Calculated properties

Task: estimate the HSE06 + spin-orbit coupling result for p-type carriers in Na5Zr2F13 in C2/m, #12 (remark: The holes are so heavy that they may hop rather than move in bands, which the calculation assumes).
Answer: Seebeck coefficient at 300 K (doping 1e+18 per cm³) 784 μV/K, Seebeck coefficient at 300 K (doping 1e+19 per cm³) 586 μV/K, Seebeck coefficient at 300 K (doping 1e+20 per cm³) 387 μV/K and Seebeck coefficient at 300 K (doping 1e+21 per cm³) 186 μV/K

Q: What does r²SCAN + spin-orbit coupling give for n-type carriers in lithium hexafluorotitanate in P42/mnm, #136 (remark: The electrons are so heavy that they may hop rather than move in bands, which the calculation assumes)?
A: The Seebeck coefficient at 300 K (doping 1e+18 per cm³) is -870 μV/K, the Seebeck coefficient at 300 K (doping 1e+19 per cm³) is -671 μV/K, the Seebeck coefficient at 300 K (doping 1e+20 per cm³) is -473 μV/K and the Seebeck coefficient at 300 K (doping 1e+21 per cm³) is -275 μV/K.

Q: What does HSE06 + spin-orbit coupling give for n-type carriers in sulvanite-type Cu3NbTe4?
A: The Seebeck coefficient at 300 K (doping 1e+18 per cm³) is -604 μV/K, the Seebeck coefficient at 300 K (doping 1e+19 per cm³) is -406 μV/K, the Seebeck coefficient at 300 K (doping 1e+20 per cm³) is -215 μV/K and the Seebeck coefficient at 300 K (doping 1e+21 per cm³) is -67 μV/K.

Task: estimate the r²SCAN + spin-orbit coupling result for n-type carriers in Bi3ScSe6 in P21/m, #11 (remark: The undoped crystal's own electrons and holes change the coefficient by 10 μV/K or more up to 10¹⁹ per cm³ at 600 K and up to 10¹⁹ at 900 K, and the second set's often at heavier doping and lower temperature too. Those values hang on the gap, and on giving electrons and holes the same relaxation time. r2SCAN usually makes a gap too narrow. HSE06 gives these bands a gap of 0.56 eV).
Answer: Seebeck coefficient at 300 K (doping 1e+18 per cm³) -476 μV/K, Seebeck coefficient at 300 K (doping 1e+19 per cm³) -286 μV/K, Seebeck coefficient at 300 K (doping 1e+20 per cm³) -122 μV/K and Seebeck coefficient at 300 K (doping 1e+21 per cm³) 0 μV/K

Q: What does r²SCAN + spin-orbit coupling give for n-type carriers in Hf2ZrSe6 in C2/m, #12 (remark: The undoped crystal's own electrons and holes change the coefficient by 10 μV/K or more up to 10¹⁸ per cm³ at 600 K and up to 10¹⁹ at 900 K, and the second set's often at heavier doping and lower temperature too. Those values hang on the gap, and on giving electrons and holes the same relaxation time. r2SCAN usually makes a gap too narrow. HSE06 gives these bands a gap of 0.77 eV)?
A: The Seebeck coefficient at 300 K (doping 1e+18 per cm³) is -535 μV/K, the Seebeck coefficient at 300 K (doping 1e+19 per cm³) is -340 μV/K, the Seebeck coefficient at 300 K (doping 1e+20 per cm³) is -160 μV/K and the Seebeck coefficient at 300 K (doping 1e+21 per cm³) is -42 μV/K.

Q: What does HSE06 + spin-orbit coupling give for electrons in Li2Ti6O13 in C2/m (remark: The electrons are so heavy that they may hop rather than move in bands, which the calculation assumes)?
A: The Seebeck coefficient at 300 K (doping 1e+18 per cm³) is -785 μV/K, the Seebeck coefficient at 300 K (doping 1e+19 per cm³) is -586 μV/K, the Seebeck coefficient at 300 K (doping 1e+20 per cm³) is -388 μV/K and the Seebeck coefficient at 300 K (doping 1e+21 per cm³) is -186 μV/K.

Q: What does r²SCAN + spin-orbit coupling give for n-type carriers in ZnAlSbTe in R3m, #160?
A: The Seebeck coefficient at 300 K (doping 1e+18 per cm³) is -260 μV/K, the Seebeck coefficient at 300 K (doping 1e+19 per cm³) is -111 μV/K, the Seebeck coefficient at 300 K (doping 1e+20 per cm³) is -119 μV/K and the Seebeck coefficient at 300 K (doping 1e+21 per cm³) is -57 μV/K.

Q: What does r²SCAN + spin-orbit coupling give for holes in Sr4Sn4O11 in P1?
A: The Seebeck coefficient at 300 K (doping 1e+18 per cm³) is 540 μV/K, the Seebeck coefficient at 300 K (doping 1e+19 per cm³) is 343 μV/K, the Seebeck coefficient at 300 K (doping 1e+20 per cm³) is 155 μV/K and the Seebeck coefficient at 300 K (doping 1e+21 per cm³) is 25 μV/K.

Task: estimate the HSE06 + spin-orbit coupling result for p-type carriers in HgC4N2H4Br2 in C2/m, #12.
Answer: Seebeck coefficient at 300 K (doping 1e+18 per cm³) 657 μV/K, Seebeck coefficient at 300 K (doping 1e+19 per cm³) 459 μV/K, Seebeck coefficient at 300 K (doping 1e+20 per cm³) 263 μV/K and Seebeck coefficient at 300 K (doping 1e+21 per cm³) 69 μV/K

Q: What does r²SCAN + spin-orbit coupling give for holes in SrB2O4 in P21/c (remark: The holes are so heavy that they may hop rather than move in bands, which the calculation assumes)?
A: The Seebeck coefficient at 300 K (doping 1e+18 per cm³) is 783 μV/K, the Seebeck coefficient at 300 K (doping 1e+19 per cm³) is 585 μV/K, the Seebeck coefficient at 300 K (doping 1e+20 per cm³) is 387 μV/K and the Seebeck coefficient at 300 K (doping 1e+21 per cm³) is 192 μV/K.

Task: estimate the r²SCAN + spin-orbit coupling result for p-type carriers in cubic diamond (carbon).
Answer: Seebeck coefficient at 300 K (doping 1e+18 per cm³) 525 μV/K, Seebeck coefficient at 300 K (doping 1e+19 per cm³) 328 μV/K, Seebeck coefficient at 300 K (doping 1e+20 per cm³) 146 μV/K and Seebeck coefficient at 300 K (doping 1e+21 per cm³) 38 μV/K

Q: What does HSE06 + spin-orbit coupling give for p-type carriers in HgIn4P4S in R3m, #160?
A: The Seebeck coefficient at 300 K (doping 1e+18 per cm³) is 445 μV/K, the Seebeck coefficient at 300 K (doping 1e+19 per cm³) is 259 μV/K, the Seebeck coefficient at 300 K (doping 1e+20 per cm³) is 116 μV/K and the Seebeck coefficient at 300 K (doping 1e+21 per cm³) is 44 μV/K.

Task: estimate the HSE06 + spin-orbit coupling result for p-type carriers in KLaO2 in R-3m, #166.
Answer: Seebeck coefficient at 300 K (doping 1e+18 per cm³) 700 μV/K, Seebeck coefficient at 300 K (doping 1e+19 per cm³) 502 μV/K, Seebeck coefficient at 300 K (doping 1e+20 per cm³) 310 μV/K and Seebeck coefficient at 300 K (doping 1e+21 per cm³) 151 μV/K

Q: What does HSE06 + spin-orbit coupling give for electrons in RuSe2 in Pa-3?
A: The Seebeck coefficient at 300 K (doping 1e+18 per cm³) is -354 μV/K, the Seebeck coefficient at 300 K (doping 1e+19 per cm³) is -170 μV/K and the Seebeck coefficient at 300 K (doping 1e+20 per cm³) is -49 μV/K.

Task: estimate the r²SCAN + spin-orbit coupling result for n-type carriers in ErAlGe in Cmcm, #63 (remark: The undoped crystal's own electrons and holes change the coefficient by 10 μV/K or more up to 10²¹ per cm³ at 300 K, up to 10²¹ at 600 K and up to 10²¹ at 900 K, and the second set's often at heavier doping and lower temperature too. Those values, of which some even have their sign reversed, hang on the overlap, and on giving electrons and holes the same relaxation time. r2SCAN can close a real gap).
Answer: Seebeck coefficient at 300 K (doping 1e+18 per cm³) 7 μV/K, Seebeck coefficient at 300 K (doping 1e+19 per cm³) 7 μV/K, Seebeck coefficient at 300 K (doping 1e+20 per cm³) 7 μV/K and Seebeck coefficient at 300 K (doping 1e+21 per cm³) 5 μV/K

Task: estimate the r²SCAN + spin-orbit coupling result for n-type carriers in brannerite-type zinc metavanadate.
Answer: Seebeck coefficient at 300 K (doping 1e+18 per cm³) -781 μV/K, Seebeck coefficient at 300 K (doping 1e+19 per cm³) -583 μV/K, Seebeck coefficient at 300 K (doping 1e+20 per cm³) -385 μV/K and Seebeck coefficient at 300 K (doping 1e+21 per cm³) -194 μV/K